Calculated properties

interstitial Co in amorphous As2Se3 (q = 0, cell-to-cell mean) was studied in r2SCAN meta-GGA (remark: not checked against measurements; a learned potential made the glass; the guest binds to a flaw of the glass in some cells; a lower path may be missing), where its effective migration barrier over 10 Å, measured from the lowest site equals 1.43 eV.
interstitial Zn in amorphous MgSiO3 (q = +2, cell-to-cell mean) was studied in r2SCAN+rVV10 on r2SCAN geometries (remark: not checked against measurements; a learned potential made the glass; a lower path may be missing), where its effective migration barrier over 10 Å, measured from the lowest site equals 2.64 eV.
Within PBEsol on r2SCAN geometries, one Tl interstitial in porous carbon-doped oxide (SiCOH) with a methyl-to-Si ratio of 2/3 (q = +1, cell-to-cell mean) (remark: not checked against measurements; the glass is a bond-switching model; a saddle is unconfirmed) is found to have an effective migration barrier over 10 Å, measured from the lowest site of 0.42 eV.
interstitial Ni in amorphous MgSiO3 (q = 0, cell-to-cell mean) was studied in PBEsol on r2SCAN geometries (remark: not checked against measurements; a learned potential made the glass), where its effective migration barrier over 10 Å, measured from the lowest site equals 1.68 eV.
one La atom inserted into a silicon-rich a-SiN:H network containing 13% hydrogen (q = +1, cell-to-cell mean) was studied in r2SCAN meta-GGA (remark: not checked against measurements; the glass is a bond-switching model), where its effective migration barrier over 10 Å, measured from the lowest site equals 3.23 eV.